DFT results

formula & symmetry & case & functional & remark & substitution energy [eV] \\
\hline
In$_3$GaN$_4$ & P3m1 & Al replacing Ga, 1 in 4 & PBE & - & -1.59 \\
2H ε-GaSe & - & Fe replacing Ga (site 2 of 2), 1 in 16 & r2SCAN+D3(BJ) & - & 1.69 \\
Ge$_2$Si & Imma & As replacing Ge (next to 4 Ge), 1 in 20 & PBE & doubtful: it includes the strain energy of another functional's geometry & 0.52 \\
LaAlO3 & Imma & Bi substituting for La, 1 in 8 & PBE & doubtful: it includes the strain energy of another functional's geometry & 6.46 \\
Hf$_3$TiN$_4$ & R$\bar{3}$m & C replacing N (next to 6 Hf), 1 in 16 & PBE & - & 1.17 \\
ZrPCl & P3m1 & O replacing Cl, under +2.4% of biaxial strain in the (0001) plane, 1 in 9 & r2SCAN & doubtful: it includes the strain energy of another functional's geometry & -0.20 \\
YN & P6$_3$/mmc & O replacing N, 1 in 24 & MACE-MPA-0 (machine-learned potential) & - & -3.59 \\
α-GeS & - & Se replacing S, 1 in 16 & optB88-vdW & doubtful: it includes the strain energy of another functional's geometry & 0.42 \\
Ga$_3$V$_3$N$_8$ & Pm & C replacing N (site 3 of 8), 1 in 16 & PET-OMat-S (machine-learned potential) & - & 3.08 \\
Cu$_3$HgC & R$\bar{3}$m & Au replacing Hg, 1 in 7 & PET-OMAD-S (machine-learned potential) & - & -0.19 \\
Sc$_2$In$_3$GaN$_6$ & P4mm & Cd replacing Sc (site 1 of 2), 1 in 8 & PBE & - & 5.69 \\
InGa$_2$P$_2$As & I$\bar{4}$m2 & Te replacing As, 1 in 5 & PBE & - & 0.90 \\